DFT results

CuAgZn2 in Fm-3m was studied in N12, where its wavenumber of the lowest-lying optical phonon at the Brillouin zone centre (negative if imaginary) equals 115.6 cm⁻¹.
Hg₅S₂Se₃ in Imm2 was studied in DFT (PBEsol), where its wavenumber of the lowest-lying optical phonon at the Brillouin zone centre (negative if imaginary) equals 19.08 cm⁻¹, its mean κ_lat (T = 300 K) equals 0.883 W/m-K and its Tr(κ_L)/3 at 300 K with zero isotopic mass variance equals 0.885 W/m-K.
Within HSE06 hybrid DFT, SrCuCl₄ in I4/mcm (remark: not the ground state) is found to have a wavenumber of the lowest-lying optical phonon at the Brillouin zone centre (negative if imaginary) of 53.51 cm⁻¹.
Within PET-OMAD-S (machine-learned potential), PtAg₃ in Pm3̄m (uniaxial strain ε = +2% along [111]) is found to have a wavenumber of the lowest-lying optical phonon at the Brillouin zone centre (negative if imaginary) of 111.3 cm⁻¹.
Within DFT (PBEsol), inverse Heusler Mn₂CoSi in F4̄3m is found to have a wavenumber of the lowest-lying optical phonon at the Brillouin zone centre (negative if imaginary) of 249.8 cm⁻¹.
zinc-blende CdSe in F-43m (-1% biaxial strain in the (110) plane) was studied in DFT (PBEsol), where its wavenumber of the lowest-lying optical phonon at the Brillouin zone centre (negative if imaginary) equals 168.8 cm⁻¹.
LuCo₂Ge₂ in I4/mmm (uniaxial strain ε = -1.5% along [001]) was studied in HSE06 hybrid DFT, where its wavenumber of the lowest-lying optical phonon at the Brillouin zone centre (negative if imaginary) equals 112.4 cm⁻¹.
Mn₅Ni in P6̄2m was studied in DFT (PBEsol), where its wavenumber of the lowest-lying optical phonon at the Brillouin zone centre (negative if imaginary) equals 193.8 cm⁻¹.